Calculated properties

crystal & symmetry & case & theory & remark & result \\
\hline
elemental rhodium & Fm-3m, no. 225 & random substitution of rhodium by silicon, 12.0 defects per 100 lattice sites & PBEsol & - & d$_{min}$(Si–Si) 2.70 angstrom; minimum interatomic distance r$_{min}$ for Si-Rh pairs 2.39 angstrom; d$_{min}$(Rh–Rh) 2.54 angstrom \\
amorphous Ta$_2$O$_5$ with 4.7 OH/nm² & - & reaction O-H* + Ru(EtCp)2 → O-Ru(EtCp)* + EtCpH (Ru(EtCp)2 = bis(ethylcyclopentadienyl)ruthenium) at a full inhibitor layer of trimethoxy(propyl)silane (bound by Si(nPr)(OMe)3 + H* → SiC5H13O2* + CH4O; 1.6 per nm²), A = 1.27 nm², P = 10 Pa & transition-state theory on r2SCAN+rVV10 & not checked against measurements; one patch of a glass that a learned potential made; the separated products may be too high; the slab has a lower form; with estimated vibrations & Arrhenius-form activation energy for release of the gaseous product from the surface at 250 °C 0.77 eV; log10 of the pre-exponential factor for product desorption in s⁻¹ at 250 °C 19.6; log10 of the rate coefficient for desorption of the gaseous product in s⁻¹ at 250 °C 12.2 \\
m-hafnium(IV) oxide & - & N incorporated on the O sublattice neighboring Si incorporated on the Hf sublattice, charge +3, on the O site with 3 Hf at 2.04 to 2.14 Å, atom: Hf with 6 O at 2.02 to 2.20 Å and 1 N at 2.55 Å, 2.2 Å from the defect & HSE06 ΔSCF on r2SCAN geometries & such values missed their lab check, which had only other elements; the frozen core may make Hf's shifts 10 to 20% too large & Hf 4f core-level binding energy shift from the defect-free crystal 0.81 eV \\
gas-phase reaction e + ZnH$_2$ → ZnH + H⁺ + 2e & - & - & B2GP-PLYP-D3(BJ)//ωB97X-D3(BJ) & not checked against measurements & thermochemical threshold at 0 K 16.83 eV \\
pyridine adsorbed on bare wurtzite ZnO(10-10) & - & molecular adsorbate, areal density 0.75 nm⁻² & r2SCAN+rVV10 & - & deformation energy of the surface 0.25 eV; deformation energy of the adsorbate 0.04 eV; adsorbate-slab interaction energy, excluding deformation energies -1.81 eV; nonlocal correlation contribution to the adsorption energy (dispersion) -0.26 eV \\
gas-phase reaction Mo(NEt2)4 → MoH(NEt2)3 + EtN=CHMe & - & - & transition-state theory on ωB97M(2)//PBE0-D3(BJ) & not checked against measurements; the saddle lies below the separated products; a ground state's spin is unsure; the products need a change of spin & log10 of the high-pressure-limit rate constant in s⁻¹ at 200 °C 1.4; log10 of the high-pressure-limit rate constant in s⁻¹ at 300 °C 3.6; log10 of the high-pressure-limit rate constant in s⁻¹ at 400 °C 5.1 \\
glassy InGaZnO$_4$ & - & Ga atom (bonded to 4 O; 2.56 Å from the defect) at interstitial H (charge -1; as H on metal; nearest metals Zn at 1.6 Å, Zn at 1.8 Å, Ga at 2.6 Å, Zn at 2.7 Å and In at 3.2 Å) & LAK on r2SCAN geometries & such values missed their lab check; a learned potential made the glass; usually not the lowest form at this charge & C_Q (e²qQ/h) of ⁷¹Ga 12.3 MHz \\
reaction BI* + H* → HI* + B* on Mo(321) & - & - & RPBE//rev-vdW-DF2 & only an estimate, as no saddle converged; the top lies below the separated reactants or products & E$_a$ relative to separately adsorbed reactants 0.59 eV \\
α-quartz silicon(IV) oxide & - & migration of the Al interstitial, path: the lowest for long-range travel along one line, charge +3 & r2SCAN & a rival form or path lies close; not checked against measurements & migration volume ΔV$_m$ = ∂E$_m$/∂P -3.9 Å³; ∂E$_m$/∂ε$_{biax}$ in the (001) plane, tensile strain positive -20 meV/%; minimum strain derivative of the migration barrier over orientations, uniaxial stress along [100] (tensile strain positive) -21 meV/%; highest change in migration barrier per unit tensile strain over all orientations, uniaxial stress along [100] 11 meV/% \\
indium mononitride & P6$_3$mc, no. 186 & Mn_In at the inversion domain boundary with the IDB* structure on the (10-10) plane, q = -1 & PBEsol on r2SCAN geometries & not checked against measurements; the charge may not stay on the guest & segregation energy at the site closest to the fault plane (negative = bound) -0.079 eV \\
reaction step from RuCl2(CO)3* and AlH2* to RuCl(CO)3* and AlH2Cl* on the Ru(0001) facet & - & - & optB88-vdW//rev-vdW-DF2 & this method puts whole depositions too far uphill & energy change of the surface reaction, each species adsorbed on its own -1.12 eV \\
corundum (aluminum(III) oxide) & - & Y incorporated on the Al sublattice, charge +1, spin 1/2, about C1 symmetry, nucleus: O with 3 Al at 1.86 to 1.95 Å and 1 Y at 2.14 Å, 2.25 Å from the atom with the most spin & HSE06 & - & site-projected net spin of p character (PAW sphere) 0.172 electrons \\
Nb(CO)3 adsorbed on Si-terminated NbSi2(10-12) & - & - & r2SCAN+rVV10//rev-vdW-DF2 & the same calculation in rev-vdW-DF2 missed its lab check & reaction energy to form it from solid niobium and gaseous CH$_4$, H$_2$O and H$_2$ 4.68 eV \\
H⁻ + SiH$_3$CHCH$_2$SiH$_3$⁺ ion-pair channel of gas-phase (CH$_2$SiH$_3$)$_2$ under electron impact & - & parent molecule: 1,4-disilabutane & CCSD(T)//ωB97X-D3(BJ) & not checked against measurements & thermochemical threshold at 0 K 10.28 eV \\
anatase (titanium(IV) oxide) & - & Ru interstitial, Δμ$_i$ = 0 for all elements, relative to the elemental phases & r2SCAN with HSE06 band edges & a lower state may be missing; an unsure finite-size correction; the guest may have taken a host atom's site; not checked against measurements & defect formation enthalpy with the Fermi energy at midgap -0.81 eV; thermodynamically stable charge state at E$_F$ = E$_{VBM}$ + E$_g$/2 4 e \\
the intermediate in the aqueous cleavage of the Ge-O bond of GeH(GeH3)2-OH (a cluster model of germanium) by H3PO4 & - & 3 further explicit waters, etchant at 1 mol/L, associative path; at this point: adduct & B3LYP-D4/C-PCM & - & Ge-O bond distance (bond to the leaving group) 2.520 angstrom \\